r2SCAN with spin-orbit coupling, self-consistent gives Ba2FeIF6 (P4/mmm) a self-consistent anisotropy constant K in r2SCAN of -2.62 MJ/m³ and a self-consistent anisotropy energy per magnetic atom in r2SCAN of -4.645 meV.
r2SCAN with spin-orbit coupling, self-consistent predicts that AlIr2Mn (I4/mmm) has a self-consistent anisotropy constant K in r2SCAN of -2.42 MJ/m³ and a self-consistent anisotropy energy per magnetic atom in r2SCAN of -0.824 meV.
r2SCAN with spin-orbit coupling, self-consistent predicts that BMnW (P4/m) has a self-consistent anisotropy constant K in r2SCAN of 3.91 MJ/m³ and a self-consistent anisotropy energy per magnetic atom in r2SCAN of 0.812 meV.
r2SCAN with spin-orbit coupling, self-consistent predicts that CsO3Os (P63/mmc) has a self-consistent anisotropy constant K in r2SCAN of -34.12 MJ/m³ and a self-consistent anisotropy energy per magnetic atom in r2SCAN of -19.64 meV.
r2SCAN with spin-orbit coupling, self-consistent predicts that F6MnRe (R-3) has a self-consistent anisotropy constant K in r2SCAN of -5.65 MJ/m³ and a self-consistent anisotropy energy per magnetic atom in r2SCAN of -1.958 meV.
r2SCAN with spin-orbit coupling, self-consistent predicts that Co2Y (I41/amd) has a self-consistent anisotropy constant K in r2SCAN of 0.53 MJ/m³ and a self-consistent anisotropy energy per magnetic atom in r2SCAN of 0.085 meV.
r2SCAN with spin-orbit coupling, self-consistent predicts that L21 GaIr2Mn has a self-consistent anisotropy constant K in r2SCAN of 5.65 MJ/m³ and a self-consistent anisotropy energy per magnetic atom in r2SCAN of 1.956 meV.
r2SCAN with spin-orbit coupling, self-consistent predicts that Fe2Ir2Al (I4/mmm) has a self-consistent anisotropy constant K in r2SCAN of 11.92 MJ/m³ and a self-consistent anisotropy energy per magnetic atom in r2SCAN of 1.229 meV.
r2SCAN with spin-orbit coupling, self-consistent gives Co4NiY (P6/mmm) a self-consistent anisotropy constant K in r2SCAN of 4.85 MJ/m³ and a self-consistent anisotropy energy per magnetic atom in r2SCAN of 0.497 meV.
r2SCAN with spin-orbit coupling, self-consistent gives FeNiPdPt (P42/mmc) a self-consistent anisotropy constant K in r2SCAN of -1.25 MJ/m³ and a self-consistent anisotropy energy per magnetic atom in r2SCAN of -0.210 meV.
r2SCAN with spin-orbit coupling, self-consistent predicts that NaO3Os (Pnma) has a self-consistent anisotropy constant K in r2SCAN of 4.09 MJ/m³ and a self-consistent anisotropy energy per magnetic atom in r2SCAN of 1.377 meV.
r2SCAN with spin-orbit coupling, self-consistent predicts that O3OsRb (R-3m) has a self-consistent anisotropy constant K in r2SCAN of -18.03 MJ/m³ and a self-consistent anisotropy energy per magnetic atom in r2SCAN of -8.090 meV.